First-principles data

Formula, Case, Theory, Remark, Result
a-In–Ga–Zn–O with cation ratio In:Ga:Zn = 3:1:1, "In atom (with a share of the trapped electrons; neighbours O at 2.13, 2.13, 2.28 and 2.31 Å; nearest metal In at 2.91 Å; 1.91 Å from the defect) at an O vacancy with one H 3.4 Å away (charge -1; as H on metal; the missing O was bonded to 2 In, 1 Ga and 1 Zn; the metals nearest to the vacant site are In at 1.9 Å, In at 1.9 Å, In at 2.5 Å, Zn at 2.5 Å and Ga at 3.3 Å)", HSE06 on r2SCAN geometries, "such values missed their lab check, which had only other elements; a learned potential made the glass; metals trap two of the electrons, and in HSE06 such forms are almost never as stable as charge +1", C_Q (e²qQ/h) of ¹¹⁵In -337 MHz; electric field gradient asymmetry parameter 0.54
amorphous In-Ga oxide (In:Ga = 1:2), "In atom (bonded to 6 O at 2.08 to 2.48 Å), defect-free, quenched sample 4", HSE06 on r2SCAN geometries, "such values missed their lab check, which had only other elements; a learned potential made the glass", C_Q (e²qQ/h) of ¹¹⁵In 217 MHz
a-In–Ga–Zn–O with cation ratio In:Ga:Zn = 4:1:1, "In atom (bonded to 6 O; to 7 O without the defect; 2.66 Å from the defect) at an O vacancy (charge 0; the missing O was bonded to 4 In; nearest metals In at 1.6 Å, In at 1.9 Å, In at 2.0 Å, In at 2.7 Å and In at 3.6 Å)", DFT-r2SCAN, "such values missed their lab check, which had only other elements; a learned potential made the glass", C_Q (e²qQ/h) of ¹¹⁵In 133 MHz; electric field gradient asymmetry parameter 0.68
a-InGaO (In:Ga = 2:1), "In atom (bonded to 5 O; 2.90 Å from the defect) at interstitial H (charge +1; as a hydroxyl; nearest metals In at 2.5 Å, In at 2.7 Å, Ga at 2.7 Å, In at 2.7 Å and In at 2.9 Å)", DFT-r2SCAN, "such values missed their lab check, which had only other elements; a learned potential made the glass", C_Q (e²qQ/h) of ¹¹⁵In -271 MHz; electric field gradient asymmetry parameter 0.75